DFT results

When an intermetallic Ru2Ni2Cu(1 1 0) slab (I4/mmm) (t_film = 7.4 Å) is calculated with DFT-HSE06, the DOS near EF (about ±0.2 eV) is 0.674 states/eV per atom.
We ran DFT-PBEsol on Mg7Pd2Ag (P3m1) and found that its DOS near EF (about ±0.2 eV) is 0.411 states/eV per atom.
When Tl2Pd3Se4 (thallium palladium selenide) (Fmmm) is calculated with DFT-HSE06, the computed Eg is 0.93 eV.
When Rh3Ni (Pmmm) is calculated with DFT-r2SCAN, the average volume per atom is 13.0 Å³/atom.
When Al5 Ga1 P6 Si6 (Cm) is calculated with PET-OMat-S (machine-learned potential), the compression modulus is 82 GPa.
When intermetallic Cr4Ni (Fmmm) is calculated with DFT-r2SCAN, the unit-cell parameter a is 2.877 Å, the b-axis length is 3.895 Å, the lattice parameter c is 19.86 Å, the D_calc is 7.958 g/cm^3, the mean nearest-neighbour (NN) spacing is 2.421 Å and the shortest interatomic distance is 2.421 Å.
When the (110) surface of Hf3Mn2Ir (P4/mmm) (8.9 Å film) is calculated with DFT-r2SCAN, the magnetic moment is 0.53 μB per atom.
When a C2 N2 Ta1 Zr3(11-20) slab (R-3m) (t_film = 8.0 Å) is calculated with DFT-HSE06, the work function Φ is 2.86 eV.
We ran r2SCAN+D3(BJ)+SOC on tin-site antimony in TiSnSe4 (titanium tin selenide) (P-3m1) (1/6 substitution) and found that its substitutional energy is 0.91 eV.
When MgYPt2 (P4/mmm) is calculated with DFT-r2SCAN (remark: doubtful: it relaxed to a cell whose proportions differ from the given one's by over 8%), the compression modulus is 124 GPa.
When a sheet of S3 Se5 Sn3 V1 (Pm) (layer number N = 1) is calculated with HSE06+D3(BJ) (remark: doubtful: it includes the strain energy of another functional's geometry), the formation enthalpy is -0.39 eV per atom.
When Yb2AgAuIn4 (Amm2) is calculated with DFT-HSE06, the average volume per atom is 24.2 Å³/atom.